Simulation summary

- Cd2SnS2Se in P3m1, trigonal, neutral S-on-Sn antisite (S_{Sn}), vs. pure elements, 24 atoms/cell: PET-OMat-S+D3(BJ) (machine-learned potential) defect formation energy 1.72 eV
- K2Ni3Se4 in Fddd, orthorhombic: r2SCAN meta-GGA energy of formation -0.75 eV/atom